| Compound | Space group | Case | Theory | Remark | Electron work function [eV] |
|---|---|---|---|---|---|
| Hf$_{2}$MnRh(110) surface | #225 | 4.5 Å slab | EV93 | - | 3.5 |
| FeCo$_{8}$Ni$_{3}$(10$\bar{1}$0) surface | #162 | 7.4 Å slab | GGA-PBEsol | - | 4.5 |
| NbW4Mo5 | P4/mmm | (101) surface, 9.3 Å film | AM05 | - | 3.4 |
| WSnS$_{4}$ | #8 | ultrathin sheet, 3 ML | r2SCAN+rVV10 | doubtful: the result may have an error that comes from the set-up or the analysis | 6.0 |
| HfTi$_{4}$N$_{4}$(001) surface | #87 | 8.4 Å slab | EV93 | - | 2.3 |
| Rh$_{4}$CoAl$_{5}$(101) surface | #123 | 11.6 Å slab | HSE | - | 3.6 |
| MgCuZn2Se4 | I-42m | (100) surface, 14.0 Å film | HSE | - | 5.8 |
| Sc$_{3}$Pt$_{2}$Ga$_{3}$ | - | film, in (10$\bar{1}$0) orientation,, approximately 12 Å thick, indexed in the unit cell of the ordered structure | r²SCAN | - | 3.7 |
| Ti$_{5}$Ir$_{6}$Zn(001) surface | #71 | 18.5 Å slab | GGA-PBEsol | - | 4.6 |
| V$_{3}$S$_{4}$(110) surface | #12 | 9.2 Å slab | GGA-PBEsol | not the ground state | 4.9 |
| RuPtNi2Al2 | P4mm | (110) surface, 9.9 Å film | GGA-PBEsol | - | 5.0 |
| U$_{2}$N$_{2}$Te(101) surface | #139 | 11.0 Å slab | DFT-LDA | - | 2.4 |
| MnPt3Cu | Cmcm | (001) surface, 7.7 Å film | r2SCAN+rVV10 | not the ground state | 5.0 |
| Ru2Co2NiAl5 | Amm2 | (010) surface, 8.1 Å film | HSE | doubtful | 4.8 |
| Cu$_{5}$Si(10$\bar{1}$0) surface | #189 | 11.4 Å slab | r²SCAN | - | 4.5 |
| LaNi$_{2}$SnP(100) surface | #129 | 8.5 Å slab | GGA-PBEsol | - | 4.0 |
| ScAgZn$_{2}$(110) surface | #225 | 18.0 Å slab | vdW-DF-cx | - | 4.0 |
| Y$_{5}$AsSb$_{4}$(100) surface | #139 | 8.6 Å slab | r²SCAN | - | 3.9 |
| Y$_{3}$MnAl$_{3}$Si$_{2}$(10$\bar{1}$0) surface | #189 | 11.8 Å slab | HSE | not the ground state; doubtful | 2.9 |
| ZrCuAl(10$\bar{1}$0) surface | #189 | 22.7 Å slab | BEEF-vdW | - | 3.7 |
| NbAu4 | - | (0001) film, about 12 Å thick ({111} on the underlying cubic axes) | HSE | - | 4.8 |
| AuSnAs(11$\bar{2}$0) surface | #156 | 3.9 Å slab | GGA-PBEsol | - | 4.7 |
| SrAuSbSe3 | P21/m | (010) surface, 4.0 Å film | rMS-RPBEl | - | 4.7 |
| hexagonal GdPdAl(10$\bar{1}$0) surface | - | 6.2 Å slab | PBEsol+SOC | - | 2.9 |